First-principles data

- unsupported 6-cation-layer Hf₀.₅Zr₀.₅O₂ (101) slab cleaved from the tetragonal P42/nmc phase, hkl referred to a 3.6×3.6×5.2 Å cell, Hf/Zr alternating planes, clean surfaces, 2 Sc substituting Hf and 1 O vacancy per 45 Å², dopants in cation layer 2: r2SCAN on r2SCAN+rVV10 geometries (remark: the same calculation in r2SCAN+rVV10 missed its lab check; the doped film is only metastable; the doped film is only metastable with the dopants in the middle; includes a rearrangement of a face with the dopants in the middle) Sc segregation energy relative to the central layer of the film, negative for favorable segregation -0.498 eV per Sc